Within RPBE ΔSCF on r2SCAN+rVV10 geometries, a surface Mo atom (bonded to 2 O and 10 Mo, and to Cl of the adsorbate; 1.2 Å below the adsorbate-free surface's top heavy atom) beside intact adsorbed HfCl4 on half-monolayer (2×1) phase of O in triply coordinated sites on Mo(110) (surface concentration Γ = 0.89 nm⁻²) (remark: its lab check passed, but had no case like this; at best metastable, as a reacted form is lower) is found to have a Mo 3d5/2 core-level binding energy (CLBE, Fermi-level reference, aligned to one measured peak) of 228.19 eV and a Mo 3d5/2 core-level shift with respect to the substrate line of 0.29 eV.